Calculated properties

tetragonal ordered Ti2Mo0.5W0.5Cr3 (I4/mmm) by BEEF-vdW → density of states within about 0.4 eV of the Fermi level 1.397 states/eV per atom, energy of mixing from Ti2WCr3 and Ti2MoCr3 in the P4/mmm structure 4.973 meV/atom
W3Mo (P4/mmm), neutral C interstitial, 32-atom cell by r2SCAN meta-GGA → density of states within about 0.4 eV of the Fermi level 0.509 states/eV per atom
trigonal RuGa2Al6 (P31m), neutral gallium antisite on the aluminum site (Ga_Al) (13-fold site), 27-atom supercell, elemental reference states by vdW-DF-cx (remark: doubtful: it includes the strain energy of another functional's geometry) → defect formation energy 0.08 eV
HfNb2Si2 (P4/mbm) by PET-OMat-S (machine-learned potential) → lowest optical phonon at the zone centre (negative if imaginary) 87.76 cm⁻¹
τ-manganese aluminum (P4/mmm), manganese-site antimony (Sb_Mn), 1/16 substitution by HSE06 hybrid DFT (remark: doubtful) → substitution energy 1.38 eV
B-niobium pentoxide by mBEEF → calculated widest gap near the Fermi level 3.018 eV, calculated gap between filled and empty levels 3.018 eV [experiment: Nb2O5 (phase not stated): band gap = 3.4 eV (approximate)]
hexagonal ScPtGa (P-6m2), scandium-site magnesium (Mg_Sc), 1/12 substitution by HSE06 hybrid DFT → density of states within about 0.4 eV of the Fermi level 0.424 states/eV per atom
cubic BaSrPdAg (F-43m), silver-site cadmium (Cd_Ag), 1/8 substitution by MS-B86bl (remark: doubtful: it includes the strain energy of another functional's geometry) → substitution energy 0.09 eV